Q: What does r2SCAN give for KLi$_{2}$BO$_{3}$ (No. 62)?
A: The r2SCAN electronic dielectric constant is 2.43.

Task: estimate the r2SCAN result for CuMg$_{2}$GaS$_{4}$ (No. 31).
Answer: r2SCAN electronic dielectric constant 5.15

Task: estimate the r2SCAN result for K$_{2}$SeS$_{2}$ (No. 36).
Answer: r2SCAN electronic dielectric constant 4.57

Task: estimate the r2SCAN result for In$_{2}$AlP$_{3}$ (No. 119).
Answer: r2SCAN electronic dielectric constant 8.73

Task: estimate the r2SCAN result for tetragonal praseodymium orthovanadate (No. 141).
Answer: r2SCAN electronic dielectric constant 3.89

Task: estimate the r2SCAN result for NaInSi2O6 (C2/c).
Answer: r2SCAN electronic dielectric constant 2.87

Task: estimate the r2SCAN result for rhombohedral Zn₄KP₃ (R3̄m).
Answer: r2SCAN electronic dielectric constant 9.09

Task: estimate the r2SCAN result for NaYSe$_{2}$ (No. 166).
Answer: r2SCAN electronic dielectric constant 5.35

Task: estimate the r2SCAN result for SrGaGeH (No. 156).
Answer: r2SCAN electronic dielectric constant 13.35

Q: What does r2SCAN give for ZrSnO$_{4}$ (No. 13)?
A: The r2SCAN electronic dielectric constant is 4.38.

Q: What does r2SCAN give for Tl$_{2}$PbS$_{2}$ (No. 164)?
A: The r2SCAN electronic dielectric constant is 11.08.

Q: What does r2SCAN give for InGeO3 (P-31m)?
A: The r2SCAN electronic dielectric constant is 3.83.

Task: estimate the r2SCAN result for CsLiCdTe2 (I-4m2).
Answer: r2SCAN electronic dielectric constant 5.37

Q: What does r2SCAN give for CsTe$_{4}$ (No. 14)?
A: The r2SCAN electronic dielectric constant is 11.30.

Q: What does r2SCAN give for Pb2CrO5 (C2/m)?
A: The r2SCAN electronic dielectric constant is 4.92.

Task: estimate the r2SCAN result for Cu$_{2}$InBSe$_{4}$ (No. 82).
Answer: r2SCAN electronic dielectric constant 9.34